First-principles data

Compound  System  Method  Remark  Absolute IR intensity A per cell (E-field perpendicular to the surface) [km/mol]
SiO2(101) (α-cristobalite, 4.9 single silanols/nm²)  band of the antisymmetric N-C stretch of CH3 bonded to N (mixed with the rock of CH3 bonded to N; the lower in wavenumber of 2 such; one mode per cell) at the reacting site after the step O-H* + SiMe2(NMe2)2 → O-SiMe(NMe2)2* + CH4, slab model with a cell area of 1.6 nm²  rev-vdW-DF2  not checked against measurements; the product may have lower forms  0.5